DFT results

Within MACE-MPA-0 (machine-learned potential), NbMoN2 in P63/mmc (+2.4% uniaxial strain along [0001]) is found to have a cell volume per atom of 11 A^3/atom.
Within PET-OMat-S (machine-learned potential), ScGeSbS4 in Cmme is found to have an incompressibility of 62 GPa.
γ′-Fe4C was studied in PBEsol, where its average DOS within approximately ±0.2 eV of the Fermi level equals 1.016 states/eV per atom, its spin polarization near the Fermi level equals -73.42 % and its largest single-site spin moment (m_max) equals 3.016 μB.
Within PBE, MgZn2O3 in P3m1 (+0.75% biaxial strain in the (0001) plane) is found to have a strain energy of 0.935 meV/atom and a mean biaxial stress (tension positive) of 1.497 GPa.